Computed values

* clean Ru(0001), Mo atom (in F5Mo; bonded to 5 F, and to Ru of the surface) of the adsorbed product of the step MoF6 → MoF5* + F*, coverage 0.99 per nm²: r2SCAN ΔSCF on r2SCAN+rVV10 geometries (remark: its lab check passed, but had no case like this; its calibration, in a metal, may not carry over; the product may have lower forms; less sure for a transition metal in a compound) core-level Mo 3d5/2 binding energy (from the Fermi level, calibrated to one measured line) 230.01 eV
* α-cristobalite SiO2(101) with 4.9 F per nm², etch step (*O)3SiF + H2O(g) → (*O)2SiF(OH) + *OH (H2O breaking the Si-O back bond), 1.63 nm² cell: r2SCAN+rVV10 change in the cell's outward dipole (with the products adsorbed, from the surface before the step) 0.43 e Å
* wurtzite ZnO (P63mc), N on O's site, net spin 1 μB at charge 0 and 0 μB at charge -1: HSE06 + one-dimensional multiphonon theory (remark: this level is far from its measurements; such values missed their lab check badly, and real capture can be far faster) direct multiphonon capture cross-section at 300 K (electron capture at charge 0) 9.8e-18 cm², direct multiphonon capture cross-section at 150 K (electron capture at charge 0) 8.4e-18 cm², direct multiphonon capture cross-section at 450 K (electron capture at charge 0) 1.1e-17 cm², direct multiphonon capture coefficient at 300 K (electron capture at charge 0) 2.3e-10 cm³/s, activation energy of the capture cross-section near 300 K (electron capture at charge 0) 0.01 eV
* clean Mo(110), reaction [C4H9S]* + MoO2(acac)2 → acac* + [C4H9S]MoO2(acac) (MoO2(acac)2 = bis(acetylacetonato)dioxomolybdenum) at a full inhibitor layer of butanethiol (bound by BuSH → C4H9S* + ½ H2; 5.9 per nm²), 1.54 nm² cell, gas at 10 Pa: transition-state theory on r2SCAN+rVV10 (remark: not checked against measurements; a structure isn't fully relaxed; from a constrained structure, not a true saddle; its electronic state is in doubt; the final products' energy is unknown; with estimated vibrations) log10 of the net rate per site in s⁻¹, ignoring competing reactions (150 °C) -72.7, log10 of the net rate per site in s⁻¹, ignoring competing reactions (250 °C) -59.8, log10 of the net rate per site in s⁻¹, ignoring competing reactions (350 °C) -51.1
* amorphous Al2O3/monolayer MoS2 stack, model's only O atom bonded to one Al and one H in the amorphous Al2O3 in a stack: PBEsol on HSE06+D3(BJ) geometries (remark: atoms' shifts narrowly missed their lab check; one small model of the interface) initial-state O 1s binding-energy shift (relative to the mean line inside the amorphous Al2O3) 0.65 eV
* gaseous ZnEt(OiPr)⁺, doublet, cation of: ethyl(isopropoxo)zinc: ωB97X-D3(BJ) Hirshfeld charge on the Zn atom 0.64 e, Hirshfeld charge on the ethyl ligand -0.04 e, Hirshfeld charge on the isopropoxo ligand 0.40 e, Hirshfeld spin population on the Zn atom 0.03, Hirshfeld spin population on the ethyl ligand -0.01, Hirshfeld spin population on the isopropoxo ligand 0.98
* a-In–Ga–Zn–O with cation ratio In:Ga:Zn = 4:2:3, In atom (neighbours O at 2.12, 2.13, 2.15 and 2.22 Å; H at 1.87 Å; nearest metal In at 3.10 Å; 1.87 Å from the defect) at an O vacancy holding one H (charge +1; as H on metal; the missing O was bonded to 2 In and 1 Zn; nearest metals In at 2.0 Å, Zn at 2.1 Å, In at 2.1 Å, Ga at 3.5 Å and In at 3.5 Å): r2SCAN (remark: not checked against measurements; a learned potential made the glass; without the cell's charged background, about 0.2 eV higher per unit of positive charge; with the core hole its sign may differ) initial-state In 1s binding-energy shift (relative to its element's mean in the defect-free film) 0.85 eV, initial-state In 1s binding-energy shift (relative to the same atom without the defect) 0.57 eV
* Si0.5Ge0.5(100)(2×1) with one H per dimer atom, etch step (*Ge)(*GeH)(*Si)SiH + F2(g) → (*Ge)(*Si)SiHF + *GeHF (F2 breaking the Si-Ge dimer bond), at a site where one Si atom starts bonded to H at 1.49, Si at 2.36, Ge at 2.40, Ge at 2.45 Å, 1.22 nm² cell: ωB97M-V//r2SCAN+rVV10 (remark: not checked against measurements; one random arrangement of the alloy) reaction energy (from the separated reactants to the product) -7.22 eV, reaction energy (from the separated reactants to the product, at the best site found) -7.30 eV
* EtOH adsorbed on fluorinated bixbyite In2O3(111), with 3.4 bridging F per nm², coverage 0.56 per nm², intact: ωB97M-V//r2SCAN+rVV10 (remark: not checked against measurements) adsorption energy (negative if bound) -1.40 eV
* reactant-side complex (WCl5 + Si(OCH3)(OSiH3)3 → W(CH3O)Cl4 + SiCl(OSiH3)3, gas phase), doublet; second reactant: a molecular model of a methoxy group; surface modeled: silica: PBE0-D3(BJ)//ωB97X-D3(BJ) (remark: not checked against measurements; strong spin-orbit coupling is left out) enthalpy at 298 K relative to the separated reactants -72.8 kJ/mol
* low-density amorphous InGaZnO4 (5.53 g/cm³), O atom (bonded to 2 In and 1 Ga; 2.93 Å from the defect) at an O vacancy (charge 0; the missing O was bonded to 1 In, 1 Ga and 1 Zn; nearest metals Zn at 1.4 Å, Ga at 1.7 Å, In at 1.9 Å, Zn at 2.8 Å and Zn at 3.4 Å): r2SCAN (remark: not checked against measurements; a learned potential made the glass; with the core hole its sign may differ) initial-state O 1s binding-energy shift (relative to its element's mean in the defect-free film) -0.23 eV, initial-state O 1s binding-energy shift (relative to the same atom without the defect) 0.14 eV
* non-crystalline Al2O3 with 7.2 surface OH groups per square nanometer, reaction [C8H17S]* + MoCl5 → Cl* + [C8H17S]MoCl4 at a full inhibitor layer of 1-octanethiol (bound by OctSH + OH* → C8H17S* + H2O; 4.5 per nm²), less one molecule per cell,, 1.11 nm² cell, gas at 10 Pa: transition-state theory on HSE06-D3(BJ)//r2SCAN+rVV10 (remark: not checked against measurements; from a constrained structure, not a true saddle; in the adsorbed product the ligand only bridges to the surface; one patch of a glass that a learned potential made; the slab has a lower form; the true top may be higher; with estimated vibrations) log10 of the reverse rate constant in s⁻¹ (400 °C) 6.8
* the gas-phase dissociation SnH3(iPr)⁻ → SnH2(iPr) + H⁻: ωB97M-V//ωB97X-D3(BJ) (remark: not checked against measurements; the ion is at best metastable) dissociation energy at 0 K 1.90 eV
* amorphous In-Zn oxide (In:Zn = 1:3), O atom (bonded to 1 In and 4 Zn at 2.00 to 2.47 Å), defect-free, quenched sample 3: r2SCAN (remark: such values missed their lab check; a learned potential made the glass) quadrupole coupling C_Q of ¹⁷O 1.84 MHz, field-gradient asymmetry η 0.68
* Pb5Sc6 (Ibam, orthorhombic), r2SCAN structure, axes c < a < b: LAK mean Fermi velocity 2.33 ×10⁵ m/s
* GaF3(01-12) at its sixfold site, reaction Ga* + 3 F* + Hhfac(g) → Ga vacancy + GaF2(hfac)(g) + HF(g) at a top Ga atom (originally bonded to 6 F), 2.01 nm² cell: HSE06-D3(BJ)//r2SCAN+rVV10 (remark: r2SCAN+rVV10 missed its lab check on which materials etch) overall reaction energy per atom removed 3.29 eV